Calculations on rhombohedral LiAmSe$_{2}$ [R$\bar{3}$m] with r²SCAN yield a reflectivity at 450 nm of 19 %, a reflectivity at 550 nm of 24 %, a reflectivity at 633 nm of 22 % and a reflectivity at 650 nm of 22 %.
With r²SCAN, we obtain for monoclinic AgIn$_{4}$Bi [C2/m] a reflectivity at 450 nm of 79 %, a reflectivity at 550 nm of 81 %, a reflectivity at 633 nm of 81 % and a reflectivity at 650 nm of 81 %.
Calculations on tetragonal MgNbNi$_{6}$ [P4/mmm] with r²SCAN yield a reflectivity at 450 nm of 62 %, a reflectivity at 550 nm of 64 %, a reflectivity at 633 nm of 68 % and a reflectivity at 650 nm of 68 %.
With r²SCAN, we obtain for orthorhombic Sc$_{2}$ZrN$_{3}$ [Immm] a reflectivity at 450 nm of 20 %, a reflectivity at 550 nm of 3 %, a reflectivity at 633 nm of 51 % and a reflectivity at 650 nm of 63 %.
With r²SCAN, we obtain for tetragonal Y$_{2}$CoRu$_{3}$Si$_{4}$ [P$\bar{4}$m2] a reflectivity at 450 nm of 42 %, a reflectivity at 550 nm of 46 %, a reflectivity at 633 nm of 47 % and a reflectivity at 650 nm of 47 %.
With r2SCAN+rVV10, we obtain for monoclinic SrSbAs [P2$_{1}$/m] a reflectivity at 450 nm of 44 %, a reflectivity at 550 nm of 51 %, a reflectivity at 633 nm of 55 % and a reflectivity at 650 nm of 56 %.
With r2SCAN+rVV10, we obtain for monoclinic Ta$_{2}$WSe$_{6}$ [C2/m] a reflectivity at 450 nm of 35 %, a reflectivity at 550 nm of 40 %, a reflectivity at 633 nm of 35 % and a reflectivity at 650 nm of 35 %.
With r²SCAN, we obtain for monoclinic YRh$_{2}$In$_{2}$ [P2$_{1}$/m] a reflectivity at 450 nm of 45 %, a reflectivity at 550 nm of 50 %, a reflectivity at 633 nm of 53 % and a reflectivity at 650 nm of 54 %.
With r²SCAN, we obtain for tetragonal LuCo$_{2}$Ge$_{2}$ [I4/mmm] a reflectivity at 450 nm of 45 %, a reflectivity at 550 nm of 42 %, a reflectivity at 633 nm of 47 % and a reflectivity at 650 nm of 48 %.
With r²SCAN, we obtain for Sc2AuAl [P4/mmm] a reflectivity at 450 nm of 47 %, a reflectivity at 550 nm of 52 %, a reflectivity at 633 nm of 57 % and a reflectivity at 650 nm of 57 %.
Calculations on W4MoCr5 [P4/mmm] with r²SCAN yield a reflectivity at 450 nm of 60 %, a reflectivity at 550 nm of 58 %, a reflectivity at 633 nm of 57 % and a reflectivity at 650 nm of 57 %.
With r²SCAN, we obtain for orthorhombic LaNiGa [Pnma] a reflectivity at 450 nm of 54 %, a reflectivity at 550 nm of 54 %, a reflectivity at 633 nm of 53 % and a reflectivity at 650 nm of 53 %.
With r²SCAN, we obtain for orthorhombic V$_{12}$Rh$_{3}$Ga [Pmmm] a reflectivity at 450 nm of 61 %, a reflectivity at 550 nm of 68 %, a reflectivity at 633 nm of 69 % and a reflectivity at 650 nm of 68 %.
Calculations on Zr6WRh5 [Immm] with r²SCAN yield a reflectivity at 450 nm of 48 %, a reflectivity at 550 nm of 52 %, a reflectivity at 633 nm of 57 % and a reflectivity at 650 nm of 57 %.
With r²SCAN, we obtain for tetragonal ordered Hf$_{0.2}$Zr$_{0.8}$Co [P4/mmm] a reflectivity at 450 nm of 50 %, a reflectivity at 550 nm of 45 %, a reflectivity at 633 nm of 44 % and a reflectivity at 650 nm of 44 %.
With r²SCAN, we obtain for monoclinic Pd$_{3}$Au$_{2}$Zn$_{4}$ [C2/m] a reflectivity at 450 nm of 47 %, a reflectivity at 550 nm of 64 %, a reflectivity at 633 nm of 75 % and a reflectivity at 650 nm of 76 %.
With r2SCAN+rVV10, we obtain for tetragonal BaAu$_{2}$Bi$_{4}$ [P4$_{2}$/mnm] a reflectivity at 450 nm of 58 %, a reflectivity at 550 nm of 61 %, a reflectivity at 633 nm of 59 % and a reflectivity at 650 nm of 59 %.
Calculations on hexagonal Sc$_{5}$Mg$_{4}$ [P6$_{3}$/mcm] with r²SCAN yield a reflectivity at 450 nm of 46 %, a reflectivity at 550 nm of 54 %, a reflectivity at 633 nm of 53 % and a reflectivity at 650 nm of 52 %.
With r2SCAN+rVV10, we obtain for monoclinic KPd$_{2}$Sb$_{2}$ [C2/m] a reflectivity at 450 nm of 43 %, a reflectivity at 550 nm of 53 %, a reflectivity at 633 nm of 52 % and a reflectivity at 650 nm of 51 %.
With r²SCAN, we obtain for orthorhombic Sc$_{2}$Zn$_{7}$ [Cmcm] a reflectivity at 450 nm of 61 %, a reflectivity at 550 nm of 62 %, a reflectivity at 633 nm of 62 % and a reflectivity at 650 nm of 62 %.
Calculations on rhombohedral AuIn$_{2}$Te [R$\bar{3}$m] with r2SCAN+rVV10 yield a reflectivity at 450 nm of 66 %, a reflectivity at 550 nm of 65 %, a reflectivity at 633 nm of 67 % and a reflectivity at 650 nm of 69 %.
With r²SCAN, we obtain for tetragonal SrCu$_{2}$Si$_{2}$ [I4/mmm] a reflectivity at 450 nm of 37 %, a reflectivity at 550 nm of 37 %, a reflectivity at 633 nm of 41 % and a reflectivity at 650 nm of 42 %.
With r²SCAN, we obtain for TiPtGa2 [Cmcm] a reflectivity at 450 nm of 50 %, a reflectivity at 550 nm of 53 %, a reflectivity at 633 nm of 52 % and a reflectivity at 650 nm of 52 %.
Calculations on tetragonal CaNb$_{2}$Al$_{4}$ [I4/mmm] with r²SCAN yield a reflectivity at 450 nm of 46 %, a reflectivity at 550 nm of 49 %, a reflectivity at 633 nm of 52 % and a reflectivity at 650 nm of 51 %.